Computed values

Ba2PdSe (R-3m), (11-20) surface, 4.6 Å film
functional: DFT-HSE06
calculated VBM–CBM gap: 1.5 eV

Hf3S8Zr, Se incorporated on the S sublattice (Se_S) (next to 2 Hf and 1 Zr) in a sheet, 1 in 24
functional: DFT-HSE06
electron affinity: 5.0 eV

Se4TiZr (P2/m), Bi incorporated on the Se sublattice (Bi_Se) (next to 2 Ti and 1 Zr), 25% Bi
functional: DFT (LDA)
density of states within about 0.4 eV of the Fermi energy: 0.579 states/eV per atom

Hf3ZrC2N2 (C2/m)
functional: DFT-PBEsol
formation enthalpy: -1.5 eV/atom